{"compound": "Si2N2O", "space_group": "Cmc21", "system": "Ge on Si's site, charge -1, spin 1/2, about C1 symmetry, nucleus: N with 2 Si at 1.69 to 1.70 Å and 1 Ge at 1.89 Å, 1.89 Å from the atom with the most spin", "method": "HSE06", "remark": "this charge is never the stable one", "PAW-sphere p spin population of the atom [electrons]": 0.025}
{"compound": "InGaZnO4 (IGZO)", "space_group": "No. 10", "system": "In-site vacancy, Ga and Zn ordered in rows, charge 0, spin 1/2, on the In site with 6 O at a mean 2.19 Å, about C1 symmetry, nucleus: O with 1 Ga at 1.87 Å and 2 Zn at 1.95 to 1.97 Å, 3.55 Å from the atom with the most spin", "method": "HSE06", "remark": "the state is in doubt", "PAW-sphere p spin population of the atom [electrons]": 0.011}
{"compound": "zircon-type hafnium silicate", "system": "N on the O site, charge 0, spin 1/2, about Cs symmetry, nucleus: N with 1 Si at 1.71 Å and 2 Hf at 2.16 to 2.27 Å, part of the defect and with the most spin", "method": "HSE06", "PAW-sphere p spin population of the atom [electrons]": 0.535}
{"compound": "HfO2 (hafnium oxide)", "space_group": "No. 29", "system": "Hf-site vacancy, charge -1, spin 1/2, about C1 symmetry, nucleus: O with 1 O at 1.32 Å and 2 Hf at 2.26 to 2.39 Å, 1.32 Å from the atom with the most spin", "method": "HSE06", "remark": "the state is in doubt; the electron may be partly the host's own", "PAW-sphere p spin population of the atom [electrons]": 0.264}
{"compound": "cassiterite (tin dioxide)", "system": "Sn-site vacancy, charge -3, spin 1/2, about C1 symmetry, nucleus: O with 3 Sn at 2.07 to 2.08 Å, 2.61 Å from the atom with the most spin", "method": "HSE06", "PAW-sphere p spin population of the atom [electrons]": 0.059}
{"compound": "θ-Al2O3", "space_group": "C2/m", "system": "vacancy of O, charge -1, spin 1/2, on the O site with 3 Al at a mean 1.79 Å, about Cs symmetry, nucleus: O with 3 Al at 1.75 to 1.87 Å, 5.73 Å from the atom with the most spin", "method": "HSE06", "PAW-sphere p spin population of the atom [electrons]": 0.008}
{"compound": "HfZrO4", "space_group": "Pc", "system": "Cu on Hf's site, polar orthorhombic phase, Hf and Zr in alternate (001) planes, charge +2, spin 3/2, about C1 symmetry, nucleus: O with 1 Zr at 2.22 Å, 1 Hf at 2.25 Å and 1 O at 2.50 Å, with the most spin", "method": "HSE06", "remark": "a lower, rearranged state exists", "PAW-sphere p spin population of the atom [electrons]": 0.726}
{"compound": "GaN (gallium nitride)", "system": "F on the N site, charge +1, spin 1/2, about Cs symmetry, nucleus: N with 4 Ga at 1.94 to 1.95 Å, 1.95 Å from the atom with the most spin", "method": "HSE06", "remark": "this charge is never the stable one", "PAW-sphere p spin population of the atom [electrons]": 0.042}
{"compound": "beta-silicon nitride", "system": "H–B defect pair (H_i–B_Si), charge -1, spin 1/2, about C1 symmetry, nucleus: N with 3 Si at 1.73 to 1.76 Å, 2.46 Å from the atom with the most spin", "method": "HSE06", "remark": "this charge is never the stable one", "PAW-sphere p spin population of the atom [electrons]": 0.028}
{"compound": "α-quartz SiO2", "space_group": "P3221", "system": "interstitial Au, charge 0, spin 1/2, about C1 symmetry, nucleus: O with 2 Si at 1.62 to 1.63 Å, 2.65 Å from the atom with the most spin", "method": "HSE06", "remark": "this charge is never the stable one", "PAW-sphere p spin population of the atom [electrons]": 0.010}
{"compound": "ZnO (zinc oxide)", "system": "interstitial N atom, charge +1, spin 1, about Cs symmetry, nucleus: O with 4 Zn at 1.93 to 1.98 Å, 2.95 Å from the atom with the most spin, mean of 2 alike", "method": "HSE06", "PAW-sphere p spin population of the atom [electrons]": 0.021}
{"compound": "4H-silicon carbide", "system": "O–vacancy defect pair (O_i–V_Si), 4H polytype, charge +1, spin 1/2, on the hexagonal site of Si, about Cs symmetry, nucleus: O with 3 C at 1.65 to 1.66 Å, part of the defect, 2.6 Å from the atom with the most spin", "method": "HSE06", "remark": "a lower, rearranged state exists", "PAW-sphere p spin population of the atom [electrons]": 0.016}
{"compound": "rutile TiO2", "space_group": "P42/mnm", "system": "Mg on Ti's site, charge -1, spin 1/2, about Cs symmetry, nucleus: O with 3 Ti at 1.94 to 1.98 Å, 2.69 Å from the atom with the most spin, mean of 2 alike", "method": "HSE06", "remark": "this charge is never the stable one", "PAW-sphere p spin population of the atom [electrons]": 0.018}
{"compound": "BN (boron nitride)", "space_group": "No. 216", "system": "B-site vacancy, charge -1, spin 1, about Cs symmetry, nucleus: N with 4 B at 1.56 to 1.58 Å, 2.44 Å from the atom with the most spin, mean of 2 alike", "method": "HSE06", "PAW-sphere p spin population of the atom [electrons]": 0.028}
{"compound": "AlN (aluminum nitride)", "system": "N-on-Al antisite, charge -3, spin 1/2, about C1 symmetry, nucleus: N with 1 N at 1.34 Å and 2 Al at 1.79 to 1.97 Å, part of the defect and with the most spin", "method": "HSE06", "PAW-sphere p spin population of the atom [electrons]": 0.293}
{"compound": "baddeleyite (zirconia)", "system": "Zr-site vacancy, charge -3, spin 1/2, about C1 symmetry, nucleus: O with 4 Zr at 2.18 to 2.30 Å and 1 O at 2.20 Å, 2.2 Å from the atom with the most spin", "method": "HSE06", "remark": "this charge is never the stable one", "PAW-sphere p spin population of the atom [electrons]": 0.174}
{"compound": "cubic Y2O3", "space_group": "Ia-3", "system": "N on O's site, charge 0, spin 1/2, about C1 symmetry, nucleus: O with 4 Y at 2.25 to 2.34 Å, 2.95 Å from the atom with the most spin", "method": "HSE06", "PAW-sphere p spin population of the atom [electrons]": 0.014}
{"compound": "monoclinic gallium oxide", "system": "interstitial N atom, charge +2, spin 1/2, about C1 symmetry, nucleus: N with 2 O at 1.30 to 1.35 Å and 1 Ga at 1.98 Å, part of the defect and with the most spin", "method": "HSE06", "PAW-sphere p spin population of the atom [electrons]": 0.465}
{"compound": "rutile GeO2", "space_group": "P42/mnm", "system": "Cu on Ge's site, charge -1, spin 1, about D2h symmetry, nucleus: O with 2 Ge at 1.84 to 1.86 Å and 1 Cu at 1.94 Å, 1.94 Å from the atom with the most spin, mean of 4 alike", "method": "HSE06", "PAW-sphere p spin population of the atom [electrons]": 0.117}
{"compound": "bixbyite In2O3", "space_group": "Ia-3", "system": "Y on In's site, charge +1, spin 1/2, on the In site with 6 O at a mean 2.19 Å, about C2 symmetry, nucleus: O with 3 In at 2.15 to 2.26 Å, with the most spin, mean of 2 alike", "method": "HSE06", "PAW-sphere p spin population of the atom [electrons]": 0.397}